First-principles data

Task: estimate the r2SCAN+rVV10 result for a surface Ru atom (bonded to H, 6 Al and 4 Ru, and to 2 C and Pt of the adsorbate; 0.5 Å above the adsorbate-free surface's top heavy atom) beside intact adsorbed Pt(MeCp)Me3 on bare RuAl (110) substrate (θ = 1.00 nm⁻²) (remark: partly dissociated, with a bond stretched by over 18%; at best metastable, as a reacted form is lower).
Answer: Ru-C bond length to adsorbate (max) 2.33 Å and distance from surface Ru to the bonded Pt atom of the adsorbate 2.87 Å